{"formula": "cesium uranyl nitrate", "sg": "R-3c", "xc": "DFT (r2SCAN)", "theoretical least direct gap with spin-orbit coupling [eV]": 2.72}
{"formula": "CuLaTe2", "sg": "P2_1/c", "xc": "r2SCAN+rVV10", "rms displacement along one axis at 298 K (La) [Å]": 0.100, "rms displacement along one axis at 298 K (Cu) [Å]": 0.132, "rms displacement along one axis at 298 K (Te) [Å]": 0.098}
{"formula": "AlAuTi", "sg": "F-43m", "case": "600 K", "xc": "DFT (r2SCAN)", "frequency below which heat is carried in 100 nm grains (50%) [cm-1]": 76, "frequency below which heat is carried in 100 nm grains (90%) [cm-1]": 245}
{"formula": "LiCrS2", "sg": "P-3m1", "xc": "DFT (r2SCAN)", "rms displacement along one axis at 298 K (Li) [Å]": 0.144, "rms displacement along one axis at 298 K (Cr) [Å]": 0.072, "rms displacement along one axis at 298 K (S) [Å]": 0.077}